Simulation summary

PtAl2 (space group Fm-3m), free-standing 1.46 nm thick (110) film, 7 atomic layers by PBEsol + non-self-consistent spin-orbit coupling on rescaled r²SCAN geometries => DOS at EF 0.420 states/(eV atom)
CuAl2 (space group I4/mcm), randomly placed Nb atoms on Al sites, 11.9 per 100 lattice sites, or 18% of the Al sites by LDA on PBEsol geometries => DOS at EF 0.43 states/(eV atom)
cubic TaC (space group Fm-3m, no. 225), randomly distributed F_C substitutional defects, defect-to-lattice-site ratio 12.0:100, corresponding to 24% of the carbon positions by r²SCAN on PBEsol geometries (remark: the lattice partly rebuilt itself on relaxing) => DOS at EF 0.32 states/(eV atom)
orthorhombic TiSi (space group Pnma, no. 62), freestanding nanowire (growth direction [001], diameter 1.06 nm), 30 atoms per unit cell, composition Ti15Si15 by PBEsol on rescaled r²SCAN geometries => DOS at EF 0.923 states/(eV atom)
tetragonal Os2Al3 (space group I4/mmm, no. 139), unsupported 0.66-nm-thick nanosheet with (110) faces, made, 3-atomic-layer-thick film by PBEsol on rescaled r²SCAN geometries => DOS at EF 0.885 states/(eV atom)
trigonal Pt2Al3 (space group P-3m1, no. 164), freestanding nanowire (growth direction [10-10], diameter 0.44 nm), 7 atoms per unit cell, composition Al4Pt3 by r2SCAN (remark: partly reconstructed from the ideal cut) => smearing-broadened DOS(EF) for an in-gap Fermi level 0.107 states/(eV atom)
W (space group Im-3m), randomly placed Cl atoms on W sites, 12.0 per 100 lattice sites by LDA on PBEsol geometries (remark: the lattice partly rebuilt itself on relaxing) => DOS at EF 0.51 states/(eV atom)
Ru (space group P63/mmc), randomly placed Sn atoms on Ru sites, 12.0 per 100 lattice sites by r²SCAN on PBEsol geometries => DOS at EF 0.83 states/(eV atom)
RuAl (space group Pm-3m), randomly placed Sn atoms on Al sites, 6.1 per 100 lattice sites, or 12% of the Al sites by PBEsol => DOS at EF 0.77 states/(eV atom)
cubic Al (space group Fm-3m, no. 225), randomly distributed Co_Al substitutional defects, concentration of 12.0 per 100 lattice sites, magnetic moments initialized parallel by PBEsol => DOS at EF 0.42 states/(eV atom)